Computed values

* Ru(dmbd)(CO)3 adsorbed on Ru(10-15) precovered with 5.9 CO per nm², 1.69 nm² cell, dmbd: 2,3-dimethylbutadiene: rev-vdW-DF2 net QTAIM charge on the adsorbate -0.81 e, Δφ on adsorption -0.84 eV, largest harmonic frequency of the adsorbed species 3083 cm^-1